Calculated properties

According to r2SCAN, (101) cleavage of Ga2O3 (C2/m) (isostructural with β-Ga2O3, b < c < a setting, β = 104°, puckered cut with the two halves intermeshing by 1.27 Å, Ga as the outermost atoms of both) (remark: this cut was chosen for its relaxed work, and a flat one may break fewer bonds; on a k-mesh that may miss the band edges) has a calculated band gap at a rigid opening of 0.15 Å of 2.77 eV, a calculated band gap at a rigid opening of 0.3 Å of 2.48 eV, a calculated band gap at a rigid opening of 0.45 Å of 2.16 eV, a calculated band gap at a rigid opening of 0.6 Å of 1.85 eV, a calculated band gap at a rigid opening of 0.8 Å of 1.47 eV and a calculated band gap at a rigid opening of 1.05 Å of 1.08 eV.

According to r2SCAN, (100) cleavage of NaCl (Fm-3m) (cleavage across an interplanar gap of 2.80 Å, exposing Na and Cl atoms on each side) (remark: on a k-mesh that may miss the band edges) has a calculated band gap at a rigid opening of 0.39 Å of 5.89 eV.

According to r2SCAN, SiC (F-43m) (under (001)[100] shear, all other stress components relaxed) (remark: on a k-mesh that may miss the band edges) has a calculated band gap at 35.9% shear strain of 0.00 eV.

According to r2SCAN, BeTe (F-43m) (under [100] uniaxial tensile stress) (remark: on a k-mesh that may miss the band edges) has a calculated Eg at 27.5% strain in tension of 1.16 eV.

According to HSE06 on r2SCAN geometries, Ge3N4 (P6_3/m) (β-Si3N4-type phase, (01-10)[0001] slip system, shear with all other strains free to relax) (remark: on a coarse k-mesh that may miss the band edges) has an Eg at σ_max(r2SCAN) of 3.23 eV.

According to r2SCAN, (111) cleavage of InAs (F-43m) (cleavage between adjacent In and As planes spaced 2.65 Å apart) (remark: on a k-mesh that may miss the band edges) has a calculated band gap at a rigid opening of 1.4 Å of 0.00 eV, a calculated band gap at a rigid opening of 1.9 Å of 0.00 eV, a calculated band gap at a rigid opening of 2.6 Å of 0.00 eV and a calculated band gap at a rigid opening of 3.6 Å of 0.00 eV.

According to r2SCAN, an ordered alloy with Al on 1 of 8 Ga sites in GaAs (F-43m) (neutral Ga7AlAs8 cell of symmetry F-43m, in shear on (111) along [11-2], other stresses relaxed) (remark: on a k-mesh that may miss the band edges) has a calculated E_LUMO − E_HOMO (shear strain = 17.5%, zero if carrier-doped by the guest) of 0.34 eV, a calculated E_LUMO − E_HOMO (shear strain = 21%, zero if carrier-doped by the guest) of 0.13 eV, a calculated E_LUMO − E_HOMO (shear strain = 24.5%, zero if carrier-doped by the guest) of 0.00 eV, a calculated E_LUMO − E_HOMO (shear strain = 28%, zero if carrier-doped by the guest) of 0.00 eV, a calculated E_LUMO − E_HOMO (shear strain = 31.5%, zero if carrier-doped by the guest) of 0.00 eV and a calculated E_LUMO − E_HOMO (shear strain = 35%, zero if carrier-doped by the guest) of 0.00 eV.

At the r2SCAN level, cleavage on the (100) plane of SiO2 (P42/mnm) (rutile-type structure, cut between atomic planes 0.47 Å apart, with O outermost on both sides) (remark: on a k-mesh that may miss the band edges) shows a calculated band gap at a rigid opening of 1.4 Å of 4.49 eV, a calculated band gap at a rigid opening of 1.9 Å of 4.16 eV, a calculated band gap at a rigid opening of 2.6 Å of 4.08 eV and a calculated band gap at a rigid opening of 3.6 Å of 4.07 eV.

At the r2SCAN level, CdS (P63mc) (wurtzite structure, in shear on (0001) along [1-100], other stresses relaxed) (remark: on a k-mesh that may miss the band edges) shows a calculated band gap at 17.5% shear strain of 1.32 eV, a calculated band gap at 21% shear strain of 1.27 eV, a calculated band gap at 24.5% shear strain of 1.24 eV, a calculated band gap at 28% shear strain of 1.20 eV, a calculated band gap at 31.5% shear strain of 1.19 eV and a calculated band gap at 35% shear strain of 1.18 eV.

According to r2SCAN, an ordered alloy formed by replacing 1 out of every 8 In atoms with Ge in InP (F-43m) (neutral In7GeP8 supercell, space group F-43m, uniaxial tension along [111], all other stress components relaxed) (remark: on a k-mesh that may miss the band edges) has a calculated energy gap Eg at 0% elongation (top of the filled states to bottom of the empty states, vanishing if the solute adds free electrons or holes) of 0.00 eV, a calculated energy gap Eg at 1% elongation (top of the filled states to bottom of the empty states, vanishing if the solute adds free electrons or holes) of 0.00 eV, a calculated energy gap Eg at 2.5% elongation (top of the filled states to bottom of the empty states, vanishing if the solute adds free electrons or holes) of 0.00 eV, a calculated energy gap Eg at 5% elongation (top of the filled states to bottom of the empty states, vanishing if the solute adds free electrons or holes) of 0.00 eV, a calculated energy gap Eg at 7.5% elongation (top of the filled states to bottom of the empty states, vanishing if the solute adds free electrons or holes) of 0.00 eV and a calculated energy gap Eg at 10% elongation (top of the filled states to bottom of the empty states, vanishing if the solute adds free electrons or holes) of 0.00 eV.

At the r2SCAN level, ZnSe (F-43m) (under [110] uniaxial tensile stress) (remark: on a k-mesh that may miss the band edges) shows a calculated Eg at 12.5% strain in tension of 1.44 eV, a calculated Eg at 15% strain in tension of 1.42 eV, a calculated Eg at 17.5% strain in tension of 1.40 eV, a calculated Eg at 20% strain in tension of 1.38 eV, a calculated Eg at 22.5% strain in tension of 1.34 eV and a calculated Eg at 25% strain in tension of 1.27 eV.

At the HSE06 on r2SCAN geometries level, an ordered alloy formed by replacing 1 out of every 16 Ge atoms with Ti in Ge (Fd-3m) (charge-neutral Ge15Ti cell with F-43m symmetry, sheared on the (111) plane in the [11-2] direction, remaining stresses relaxed to zero) (remark: on a coarse k-mesh that may miss the band edges) shows an Eg at the highest stress reached in r2SCAN (highest filled to lowest empty state, 0 if the impurity supplies carriers) of 0.00 eV.

According to HSE06 on r2SCAN geometries, Y2O3 (Ia-3) (bixbyite-type, (011)[100] shear, remaining stresses relaxed) (remark: on a coarse k-mesh that may miss the band edges) has an Eg at σ_max(r2SCAN) of 4.94 eV.

According to HSE06 on r2SCAN geometries, BaTiO3 (P4mm) (tetragonal perovskite structure, tensile loading in the [111] direction, all other stress components relaxed) (remark: in r2SCAN the structure is unstable, or nearly so, even before it's strained; the structure may change to another form before the highest stress; on a coarse k-mesh that may miss the band edges) has an Eg at σ_max(r2SCAN) of 4.70 eV.

According to HSE06 on r2SCAN geometries, ZnS (F-43m) (under [100] uniaxial tensile stress) (remark: past the first instability in r2SCAN; on a coarse k-mesh that may miss the band edges) has an Eg at σ_max(r2SCAN) of 0.00 eV.